Computed values

NbVN2 (#25), neutral antisite vanadium on the Nb sublattice, 32-atom host supercell, chemical potentials taken from the elemental phases by DFT-r2SCAN => formation energy 0.0 eV
TaWS2Se2 (P3m1), neutral W-on-Se antisite (next to 3 W), 24-atom cell, from the pure elements by TPSS (remark: doubtful: it includes the strain energy of another functional's geometry) => formation energy 5.3 eV
Li2SrNb2O7 (Cmcm), neutral H interstitial, 24-atom cell, from the pure elements by DFT-PBE => formation energy 0.7 eV
LuAlO3 (Cm), neutral Al vacancy (4-fold site), 30-atom cell, from the pure elements by LAK (remark: doubtful: it includes the strain energy of another functional's geometry) => formation energy 12.3 eV
Sn4S5Se3 (R3m), neutral S-on-Se antisite, 24-atom cell, from the pure elements by DFT-r2SCAN => formation energy -0.1 eV
AlAs (#36), neutral Al-site vacancy, biaxially strained by -1% in the (10-10) plane, supercell of 32 atoms, aluminum-rich by PET-OMat-S (machine-learned potential) => formation energy 4.0 eV
Zr2GeSiO8 (I-4), neutral O vacancy (next to 1 Si), 24-atom cell, from the pure elements by SevenNet-l3i5 (machine-learned potential) => formation energy 5.7 eV
InGaSeTe (P-6m2), neutral Se vacancy, 32-atom cell, from the pure elements by DFT (LDA) (remark: doubtful: it includes the strain energy of another functional's geometry) => formation energy 2.2 eV
K2NiF4-type Sr2MnO4, neutral O-site vacancy (next to 1 Mn), 28-atom host supercell, chemical potentials taken from the elemental phases by WC (remark: doubtful: it includes the strain energy of another functional's geometry) => formation energy 4.0 eV
Sc2In3Al3N8 (#35), neutral Al-site vacancy (site 2 of 2), 32-atom host supercell, chemical potentials taken from the elemental phases by DFT-PBE => formation energy 8.8 eV
GeSi3O8 (C2), neutral Si vacancy (site 2 of 2), 24-atom cell, from the pure elements by DFT (LDA) => formation energy 16.4 eV
PtPdS4, neutral Pd vacancy in a sheet, 36-atom cell, from the pure elements by DFT-PBE => formation energy 3.0 eV
Ga4Se3S (#160), neutral antisite Ga on the Se sublattice (site 2 of 3), 32-atom host supercell, chemical potentials taken from the elemental phases by vdW-DF-C09 (remark: doubtful: it includes the strain energy of another functional's geometry) => formation energy 3.0 eV
Ta2AsP (Imm2), neutral P vacancy, 36-atom cell, from the pure elements by PET-MAD-S 1.6 (machine-learned potential) => formation energy 4.5 eV
Ti3Co20B6 (#225), neutral interstitial Co, 29-atom host supercell, chemical potentials taken from the elemental phases by DFT-PBE => formation energy 2.3 eV
body-centered cubic Mo, neutral lattice vacancy, 32-atom host supercell, chemical potentials taken from the elemental phases by DFT-r2SCAN (remark: doubtful) => formation energy 3.0 eV; vs lab value: Mo (Im-3m): vacancy formation energy 3 eV (monovacancy formation enthalpy, positron annihilation)
TiNbGe4 (#38), neutral Nb-site vacancy, 30-atom host supercell, chemical potentials taken from the elemental phases by DFT-PBE => formation energy 0.7 eV
InGa7N8 (#156), neutral N-site vacancy (site 7 of 8), 48-atom host supercell, chemical potentials taken from the elemental phases by MACE-MPA-0 (machine-learned potential) => formation energy 3.4 eV
CsBe2BO3F2 (#155), neutral interstitial Cs, 36-atom host supercell, chemical potentials taken from the elemental phases by AM05 (remark: doubtful: it includes the strain energy of another functional's geometry) => formation energy 3.1 eV
Sn2GeSiO8 (#3), neutral Sn-site vacancy (site 1 of 2), 48-atom host supercell, chemical potentials taken from the elemental phases by RPBE (remark: doubtful: it includes the strain energy of another functional's geometry) => formation energy 9.3 eV
NiSi3P4 (#121), neutral interstitial P, 32-atom host supercell, chemical potentials taken from the elemental phases by PW91 (remark: doubtful: it includes the strain energy of another functional's geometry) => formation energy 3.1 eV
TaNb3AsP3 (#25), neutral Nb-site vacancy (next to 4 As and 2 P), 32-atom host supercell, chemical potentials taken from the elemental phases by r2SCAN+SOC (remark: doubtful: it includes the strain energy of another functional's geometry) => formation energy 3.9 eV
ScVS2Se2 (#156), neutral S-site vacancy (next to 3 Sc), 24-atom host supercell, chemical potentials taken from the elemental phases by DFT (LDA) (remark: doubtful: it includes the strain energy of another functional's geometry) => formation energy 1.5 eV
Al3PAs2 (#119), neutral antisite As on the Al sublattice (next to 4 As), 54-atom host supercell, chemical potentials taken from the elemental phases by RPBE (remark: doubtful: it includes the strain energy of another functional's geometry) => formation energy 2.5 eV
In2NP (#156), neutral Li interstitial, 36-atom host supercell, chemical potentials taken from the elemental phases by DFT-PBEsol => formation energy -0.8 eV
TiSnS4 (#10), neutral Sn-site vacancy, 24-atom host supercell, chemical potentials taken from the elemental phases by PBE+D3(BJ) (remark: doubtful: the cell, or its vacuum, may be too small for this result) => formation energy 3.2 eV
Li4Cl3Br (#65), neutral antisite Cl on the Li sublattice (next to 1 Br and 5 Cl), 32-atom host supercell, chemical potentials taken from the elemental phases by DFT-PBEsol (remark: doubtful: it includes the strain energy of another functional's geometry) => formation energy 4.3 eV
RhAl3 (#221), neutral H interstitial, 32-atom supercell, Al-rich conditions by PET-OMAD-S (machine-learned potential) => formation energy 0.5 eV
Mg2Zn3SeTe4 (#8), neutral Te-site vacancy (site 4 of 4), 30-atom host supercell, chemical potentials taken from the elemental phases by DFT-PBE => formation energy 3.1 eV
2H-CuInO2 (P63/mmc), neutral Cu vacancy, 32-atom cell, from the pure elements by SevenNet-0 (machine-learned potential) => formation energy 1.0 eV
Hf3ZrO8 (I-42m), neutral Hf vacancy (site 2 of 2), 48-atom cell, from the pure elements by MACE-MPA-0+D3(BJ) (machine-learned potential) => formation energy 16.6 eV
CaLaAlO4 (#107), neutral Ca-site vacancy, 35-atom host supercell, chemical potentials taken from the elemental phases by DFT-PBE => formation energy 8.0 eV